Compound, Symmetry, measured, Theory, Result
LiYCu₄Te₄, P2/m, -, "r2SCAN+rVV10, averaged at 300 K", average hole effective mass 0.38 mₑ
Ga₄GeSiS₄, R3m, -, "r2SCAN+rVV10, averaged at 300 K", average hole effective mass 0.41 mₑ
ZrRhBi, F-43m, -, "r2SCAN+D4, averaged at 300 K", average hole effective mass 0.53 mₑ
ZnBe₃I₄Br₄, C2, -, "r2SCAN+rVV10, averaged at 300 K", average hole effective mass 3.71 mₑ
ε-InSe, -, InSe (hexagonal): hole mass = 0.5 m_e (in the basal plane), "r2SCAN+rVV10, averaged at 300 K", average hole effective mass 0.30 mₑ
3R-MoTe₂, -, -, "r2SCAN, averaged at 300 K", average hole effective mass 1.44 mₑ
KZnP, P63/mmc, -, "r2SCAN, averaged at 300 K", average hole effective mass 0.45 mₑ
SrSiO3, Pm-3m, -, "a calculation of effective masses (r2SCAN on HSE06's structure, without spin-orbit coupling)", average hole effective mass 1.57 mₑ; DOS effective mass of electrons mde 0.34 mₑ; minimum directional electron effective mass 0.35 mₑ; effective electron mass mn* in the direction of largest mass 0.35 mₑ; splitting between the lowest and next conduction bands at the conduction band minimum 2.54 eV; DOS effective mass md* for holes 4.25 mₑ
PbMoO₄, I4₁/amd, -, "r2SCAN, averaged at 300 K", average hole effective mass 0.66 mₑ
Ba2HfO4, I4/mmm, -, "a calculation of effective masses (r2SCAN on HSE06's structure, without spin-orbit coupling)", average hole effective mass 1.80 mₑ; DOS effective mass of electrons mde 0.56 mₑ; minimum directional electron effective mass 0.49 mₑ; effective electron mass mn* in the direction of largest mass 0.78 mₑ; splitting between the lowest and next conduction bands at the conduction band minimum 0.23 eV; DOS effective mass md* for holes 4.96 mₑ
HfSeIBr, Pnma, -, "r2SCAN+rVV10, averaged at 300 K", average hole effective mass 1.049 mₑ
ZnGeAsP, I2₁2₁2₁, -, "a calculation of effective masses (r2SCAN on HSE06's structure, without spin-orbit coupling)", average hole effective mass 0.36 mₑ; DOS effective mass of electrons mde 0.27 mₑ; minimum directional electron effective mass 0.19 mₑ; effective electron mass mn* in the direction of largest mass 0.20 mₑ; splitting between the lowest and next conduction bands at the conduction band minimum 0.42 eV; DOS effective mass md* for holes 0.55 mₑ
Sr2GaNbO6, I4/mmm, -, "r2SCAN+rVV10, averaged at 300 K", average hole effective mass 2.07 mₑ
spinel MgSc₂Se₄, -, -, "a calculation of effective masses (r2SCAN on HSE06's structure, without spin-orbit coupling)", average hole effective mass 0.85 mₑ; DOS effective mass of electrons mde 0.53 mₑ; minimum directional electron effective mass 0.57 mₑ; effective electron mass mn* in the direction of largest mass 0.57 mₑ; splitting between the lowest and next conduction bands at the conduction band minimum 0.21 eV; DOS effective mass md* for holes 1.99 mₑ
GaSbO₄, P2₁2₁2, -, "a calculation of effective masses (r2SCAN on HSE06's structure, without spin-orbit coupling)", average hole effective mass 7.02 mₑ; DOS effective mass of electrons mde 0.25 mₑ; minimum directional electron effective mass 0.24 mₑ; effective electron mass mn* in the direction of largest mass 0.26 mₑ; splitting between the lowest and next conduction bands at the conduction band minimum 4.36 eV; DOS effective mass md* for holes 9.90 mₑ
NaLi₂Zn₃Sb₃, P3m1, -, "r2SCAN, averaged at 300 K", average hole effective mass 0.26 mₑ
CdCN₂, R-3m, -, "r2SCAN, averaged at 300 K", average hole effective mass 0.845 mₑ
Y₂GeI₂, R-3m, -, "r2SCAN+rVV10, averaged at 300 K", average hole effective mass 0.92 mₑ
Li₂ThN₂, P-3m1, -, "r2SCAN, averaged at 300 K", average hole effective mass 0.89 mₑ
Ga₂PSe, P-3m1, -, "r2SCAN, averaged at 300 K", average hole effective mass 0.30 mₑ
Th₂WTeO₁₀, P-1, -, "r2SCAN, averaged at 300 K", average hole effective mass 3.00 mₑ
WMo₂Te₆, P-6m2, -, "a calculation of effective masses (r2SCAN on HSE06+D3's structure, without spin-orbit coupling)", average hole effective mass 1.73 mₑ; DOS effective mass of electrons mde 1.47 mₑ; minimum directional electron effective mass 0.43 mₑ; effective electron mass mn* in the direction of largest mass 0.46 mₑ; splitting between the lowest and next conduction bands at the conduction band minimum 0.48 eV; DOS effective mass md* for holes 1.87 mₑ
chalcopyrite ZnSiP₂, -, "hole mass = 0.4 m_e, electron mass = 0.4 m_e (single crystal)", "a calculation of effective masses (r2SCAN on HSE06's structure, without spin-orbit coupling)", average hole effective mass 0.47 mₑ; DOS effective mass of electrons mde 0.47 mₑ; minimum directional electron effective mass 0.28 mₑ; effective electron mass mn* in the direction of largest mass 0.98 mₑ; splitting between the lowest and next conduction bands at the conduction band minimum 0.59 eV; DOS effective mass md* for holes 0.49 mₑ
T2-MgAl2C2, P-3m1, -, "r2SCAN, averaged at 300 K", average hole effective mass 0.64 mₑ